Computed values

Within DFT-r2SCAN, LaTa₂O₅N in P2₁ is found to have a per-atom electron population of the occupied La(5d) states of 1.1, a band center ε_5d − E_VBM of occupied La states of -3.43 eV, a per-atom electron population of the occupied La(4f) states of 0.2, a band center ε_4f − E_VBM of occupied La states of -2.36 eV, a per-atom electron population of the occupied Ta(5d) states of 2.4 and a band center ε_5d − E_VBM of occupied Ta states of -3.99 eV.
Within r2SCAN+U, Li₂Ba₃UO₆ in C2/m is found to have a per-atom electron population of the occupied O(2p) states of 5.0 and a barycentre of the filled part of the O 2p band referenced to the Fermi energy of -4.20 eV.
Pd₈AuGa₂ in C2/m was studied in DFT-r2SCAN, where its per-atom electron population of the occupied Pd(4d) states equals 9.3, its barycentre of the filled part of the Pd 4d band referenced to the Fermi energy equals -2.60 eV, its per-atom electron population of the occupied Au(5d) states equals 9.7, its barycentre of the filled part of the Au 5d band referenced to the Fermi energy equals -4.09 eV, its per-atom electron population of the occupied Ga(4s) states equals 1.1 and its barycentre of the filled part of the Ga 4s band referenced to the Fermi energy equals -7.17 eV.
Within r2SCAN+rVV10, La₆FeBi₂ in Fm3̄m is found to have a per-atom electron population of the occupied La(5d) states of 2.3, a barycentre of the filled part of the La 5d band referenced to the Fermi energy of -1.82 eV, a per-atom electron population of the occupied La(4f) states of 0.2, a barycentre of the filled part of the La 4f band referenced to the Fermi energy of -1.54 eV, a per-atom electron population of the occupied Fe(3d) states of 6.9 and a barycentre of the filled part of the Fe 3d band referenced to the Fermi energy of -2.14 eV.
LaVN₃ in P1 was studied in DFT-r2SCAN, where its per-atom electron population of the occupied La(5d) states equals 1.3, its band center ε_5d − E_VBM of occupied La states equals -3.32 eV, its per-atom electron population of the occupied La(4f) states equals 0.2, its band center ε_4f − E_VBM of occupied La states equals -2.24 eV, its per-atom electron population of the occupied V(3d) states equals 3.2 and its band center ε_3d − E_VBM of occupied V states equals -3.41 eV.
CaMg2Sn2 in P4/nmm was studied in DFT-r2SCAN, where its per-atom electron population of the occupied Sn(5s) states equals 1.7, its barycentre of the filled part of the Sn 5s band referenced to the Fermi energy equals -7.46 eV, its per-atom electron population of the occupied Sn(5p) states equals 4.0 and its barycentre of the filled part of the Sn 5p band referenced to the Fermi energy equals -2.38 eV.
Within DFT-r2SCAN, Sr₂IrIn₂ in C2/m is found to have a per-atom electron population of the occupied Ir(5d) states of 8.4, a barycentre of the filled part of the Ir 5d band referenced to the Fermi energy of -1.96 eV, a per-atom electron population of the occupied In(5s) states of 1.4, a barycentre of the filled part of the In 5s band referenced to the Fermi energy of -5.45 eV, a per-atom electron population of the occupied In(5p) states of 2.5 and a barycentre of the filled part of the In 5p band referenced to the Fermi energy of -1.96 eV.
Within DFT-r2SCAN, ordered Ba₀.₅Sr₀.₅MoO₄ in I4̄m2 is found to have a per-atom electron population of the occupied Ba(5p) states of 5.9, a band center ε_5p − E_VBM of occupied Ba states of -9.14 eV, a per-atom electron population of the occupied Mo(4d) states of 3.4, a band center ε_4d − E_VBM of occupied Mo states of -3.12 eV, a per-atom electron population of the occupied O(2p) states of 4.9 and a band center ε_2p − E_VBM of occupied O states of -1.43 eV.
La₂NiPt₆B in R3̄m was studied in DFT-r2SCAN, where its per-atom electron population of the occupied Pt(5d) states equals 8.9, its barycentre of the filled part of the Pt 5d band referenced to the Fermi energy equals -3.45 eV, its per-atom electron population of the occupied B(2p) states equals 2.7 and its barycentre of the filled part of the B 2p band referenced to the Fermi energy equals -5.33 eV.
Within DFT-r2SCAN, V₂Mo₄Ge₃C₃ in C2/c is found to have a per-atom electron population of the occupied V(3d) states of 3.9, a barycentre of the filled part of the V 3d band referenced to the Fermi energy of -2.82 eV, a per-atom electron population of the occupied Mo(4d) states of 5.2, a barycentre of the filled part of the Mo 4d band referenced to the Fermi energy of -3.65 eV, a per-atom electron population of the occupied Ge(4s) states of 1.4 and a barycentre of the filled part of the Ge 4s band referenced to the Fermi energy of -9.26 eV.
Within DFT-r2SCAN, Y₂Co₇ in R3̄m is found to have a per-atom electron population of the occupied Y(4d) states of 2.4, a barycentre of the filled part of the Y 4d band referenced to the Fermi energy of -2.60 eV, a per-atom electron population of the occupied Co(3d) states of 7.8 and a barycentre of the filled part of the Co 3d band referenced to the Fermi energy of -2.67 eV.
Within DFT-r2SCAN, Mg₃Pd₂Sn₃ in Cmcm is found to have a per-atom electron population of the occupied Pd(4d) states of 9.5, a barycentre of the filled part of the Pd 4d band referenced to the Fermi energy of -3.58 eV, a per-atom electron population of the occupied Sn(5s) states of 1.6, a barycentre of the filled part of the Sn 5s band referenced to the Fermi energy of -7.58 eV, a per-atom electron population of the occupied Sn(5p) states of 3.3 and a barycentre of the filled part of the Sn 5p band referenced to the Fermi energy of -3.00 eV.
NiIrSn₂ in Pnnm was studied in DFT-r2SCAN, where its per-atom electron population of the occupied Sn(5p) states equals 2.6 and its barycentre of the filled part of the Sn 5p band referenced to the Fermi energy equals -3.48 eV.
La₅Rh₂In in I4/mcm was studied in DFT-r2SCAN, where its per-atom electron population of the occupied La(5d) states equals 2.1, its barycentre of the filled part of the La 5d band referenced to the Fermi energy equals -1.76 eV, its per-atom electron population of the occupied La(4f) states equals 0.2, its barycentre of the filled part of the La 4f band referenced to the Fermi energy equals -1.55 eV, its per-atom electron population of the occupied Rh(4d) states equals 8.3 and its barycentre of the filled part of the Rh 4d band referenced to the Fermi energy equals -2.56 eV.
Bi6Ti3TeO18 in P1 was studied in DFT-r2SCAN, where its per-atom electron population of the occupied Bi(6s) states equals 1.8, its band center ε_6s − E_VBM of occupied Bi states equals -7.95 eV, its per-atom electron population of the occupied Bi(6p) states equals 1.3, its band center ε_6p − E_VBM of occupied Bi states equals -3.49 eV, its per-atom electron population of the occupied Ti(3d) states equals 2.0 and its band center ε_3d − E_VBM of occupied Ti states equals -3.02 eV.
Na₃Mg₂H₇ in I4/mmm was studied in DFT-r2SCAN, where its per-atom electron population of the occupied H(1s) states equals 1.7 and its band center ε_1s − E_VBM of occupied H states equals -1.95 eV.
Within r2SCAN+U, BaLa₈CoSi₆O₂₆ in P1 is found to have a per-atom electron population of the occupied Co(3d) states of 7.1, a band center ε_3d − E_VBM of occupied Co states of -2.25 eV, a per-atom electron population of the occupied Si(3p) states of 0.9, a band center ε_3p − E_VBM of occupied Si states of -3.90 eV, a per-atom electron population of the occupied O(2p) states of 5.0 and a band center ε_2p − E_VBM of occupied O states of -2.21 eV.
Within DFT-r2SCAN, MnRh5In4 in P4/mmm is found to have a per-atom electron population of the occupied In(5p) states of 2.0 and a barycentre of the filled part of the In 5p band referenced to the Fermi energy of -4.20 eV.
Within DFT-r2SCAN, Y₂RuPdGa₄ in Amm2 is found to have a per-atom electron population of the occupied Ga(4s) states of 1.1, a barycentre of the filled part of the Ga 4s band referenced to the Fermi energy of -6.69 eV, a per-atom electron population of the occupied Ga(4p) states of 2.2 and a barycentre of the filled part of the Ga 4p band referenced to the Fermi energy of -2.86 eV.
Within r2SCAN+U, Li₂CoMn(PO₄)₂ in P2₁/m is found to have a per-atom electron population of the occupied O(2p) states of 5.1 and a band center ε_2p − E_VBM of occupied O states of -4.11 eV.
A15 V₃Si in Pm3̄n was studied in DFT-r2SCAN, where its per-atom electron population of the occupied V(3d) states equals 4.0, its barycentre of the filled part of the V 3d band referenced to the Fermi energy equals -1.54 eV, its per-atom electron population of the occupied Si(3p) states equals 3.2 and its barycentre of the filled part of the Si 3p band referenced to the Fermi energy equals -3.52 eV.
MnRu₄Al₅ in P4/mmm was studied in DFT-r2SCAN, where its per-atom electron population of the occupied Mn(3d) states equals 5.7, its barycentre of the filled part of the Mn 3d band referenced to the Fermi energy equals -3.16 eV, its per-atom electron population of the occupied Ru(4d) states equals 7.6, its barycentre of the filled part of the Ru 4d band referenced to the Fermi energy equals -2.18 eV, its per-atom electron population of the occupied Al(3p) states equals 2.1 and its barycentre of the filled part of the Al 3p band referenced to the Fermi energy equals -3.75 eV.
ZnMnSiO₄ in Cmcm was studied in r2SCAN+U, where its per-atom electron population of the occupied O(2p) states equals 5.2 and its band center ε_2p − E_VBM of occupied O states equals -4.15 eV.
Within DFT-r2SCAN, CrRh₆Zn₅ in Cmmm is found to have a per-atom electron population of the occupied Cr(3d) states of 4.8, a barycentre of the filled part of the Cr 3d band referenced to the Fermi energy of -2.09 eV, a per-atom electron population of the occupied Rh(4d) states of 8.6, a barycentre of the filled part of the Rh 4d band referenced to the Fermi energy of -2.19 eV, a per-atom electron population of the occupied Zn(3d) states of 10 and a barycentre of the filled part of the Zn 3d band referenced to the Fermi energy of -6.78 eV.